crystal, space group, system, experimental value, theory, result
K3YV2O8, P-3m1, -, -, r²SCAN, "electrons per atom (filled shells, O 2p) 4.9; band centre from the valence band top (filled shells, O 2p) -1.68 eV"
Hf5Ge3B, P63/mcm, -, -, r²SCAN, formation energy -0.80 eV per atom
Gd2Mn3Sb4S12, P-1, 155Gd Mössbauer resonance, -, r²SCAN, isomer shift against a source in SmPd3 (Gd) 0.60 mm/s; quadrupole coupling (Gd) -2.48 mm/s; field gradient Vzz (Gd) -5.64 ×10²¹ V/m²; field gradient's asymmetry (Gd) 0.57
K2Ca3Br8, C2/m, -, -, r2SCAN+rVV10, electron density of states mass 0.42 m_e; effective density of conduction states at 300 K 6.8e+18 per cm³; distance to the next conduction band 0.32 eV; hole mass 7.9 m_e; hole density of states mass 9.5 m_e; effective density of valence states at 300 K 7.4e+20 per cm³
BaGaGe, P-6m2, -, -, r²SCAN, colour CIELAB (L*) 71; colour CIELAB (a*) -6; colour CIELAB (b*) 9; colour CIELAB (C*) 11
niobium disulfide (NbS2), R3m, -, NbS2 (phase not stated): formation enthalpy = -356 kJ/mol (298.15 K), r2SCAN+rVV10, formation energy -1.20 eV per atom
Mg2Zn5Ga4, Immm, -, -, r²SCAN, permittivity at 633 nm (ε1) -25; permittivity at 633 nm (ε2) 43
CdSc2Se4, Fd-3m, -, -, r2SCAN+rVV10, mean Bader basin volume (Cd) 21.8 Å³; mean Bader basin volume (Sc) 10.8 Å³; mean Bader basin volume (Se) 33.4 Å³
Ca4RhAu3, R-3m, -, -, r²SCAN, nearest neighbours (Ca–Au) 2.98 Å; nearest neighbours (Ca–Rh) 3.00 Å
Ca2MgRh2, P4/mbm, -, -, r²SCAN, field gradient Vzz (Ca) -3.40 ×10²¹ V/m²; field gradient's asymmetry (Ca) 0.46; quadrupole coupling size (Ca) 3.36 MHz; highest NQR line (Ca) 0.704 MHz; field gradient Vzz (Mg) 2.98 ×10²¹ V/m²; field gradient's asymmetry (Mg) 0.00
MgMnBr4, P2/m, -, -, r2SCAN+U+rVV10, hole density of states mass 4.4 m_e; effective density of valence states at 300 K 2.3e+20 per cm³; distance to the next valence band of its spin 0.02 eV
Mo2Ru6B, Fm-3m, -, -, r²SCAN, volume 13.3 Å³ per atom
Sc2PdPt3Si4, P-4m2, -, -, r²SCAN, nearest neighbours (Pt–Si) 2.33 Å; nearest neighbours (Pd–Si) 2.44 Å; nearest neighbours (Sc–Si) 3.03 Å
La2Rh4GeAs3, P-4m2, -, -, r²SCAN, states at the Fermi level per eV per atom of its element (As 4p) 0.35
KLi6IrO6, R-3m, -, -, r²SCAN, electron effective mass 18.00 electron masses
BaSrFe4O8, P-31m, -, -, r2SCAN+U, energy above hull 0.0 meV/atom; density 4.59 g/cm³
Ba4PtSi3, Pmm2, -, -, r²SCAN, states at the Fermi level 0.48 per eV per atom
Ba2SrTeO6, C2/m, -, -, r²SCAN, gap slope with pressure 80.4 meV/GPa; calculated gap slope with log volume -8.78 eV; calculated least direct gap slope with log volume -8.91 eV; hydrostatic bulk modulus 109 GPa
AgIrF5, C2/c, -, -, HSE06, calculated band gap 1.96 eV
NdCo5P3, Pnma, -, -, r²SCAN, volume 12.5 Å³ per atom
Ba8SrGa2, C2/m, -, -, r²SCAN, elastic constant (C44) 9.3 GPa; elastic constant (C55) 5.8 GPa; elastic constant (C66) 11.0 GPa; elastic constant (C15) 0.1 GPa; elastic constant (C25) -0.6 GPa; elastic constant (C35) 1.3 GPa
Ba3Y2Cu2PtO10, C2/m, -, -, r²SCAN, electron density of states mass 22 m_e; effective density of conduction states at 300 K 2.6e+21 per cm³; distance to the next conduction band of its spin 1.15 eV; hole mass 6.7 m_e; hole density of states mass 5.8 m_e; effective density of valence states at 300 K 3.5e+20 per cm³
Ta5Al3, Cmmm, -, -, r²SCAN, states at the Fermi level per eV per atom of its element (Ta 5d) 0.69; states at the Fermi level per eV per atom of its element (Al 3p) 0.17
Rb3PaU3Te8, R-3m, -, -, r2SCAN+rVV10, electron effective mass 4.00 electron masses
Mg5NiPt4, P4/mmm, -, -, r²SCAN, nearest neighbours (Mg–Ni) 2.64 Å; nearest neighbours (Mg–Pt) 2.71 Å
Ca4AuSn3, P4/mmm, -, -, r²SCAN, states at the Fermi level 0.38 per eV per atom
Li2TlI2Br, P-4m2, -, -, r2SCAN+rVV10, electron effective mass 0.51 electron masses
Na2InGa3I6, C2/m, -, -, r2SCAN+rVV10, formation energy -0.69 eV per atom
Ba2CdTeO6, R-3, -, -, r²SCAN, formation energy -2.17 eV per atom
BaYAuS3, Cmcm, -, -, r²SCAN, electron mass (along a) 0.52 m_e; electron mass (along c) 1.4 m_e; electron mass (along b) 1.6 m_e
RbHg2MnCl8, P-1, -, -, r2SCAN+U+rVV10, nearest neighbours (Mn–Cl) 2.26 Å; nearest neighbours (Hg–Cl) 2.49 Å; nearest neighbours (Rb–Cl) 3.34 Å
Ce3Pd20Ge6, Fm-3m, -, -, r²SCAN, nearest neighbours (Pd–Ge) 2.47 Å; nearest neighbours (Ce–Pd) 2.88 Å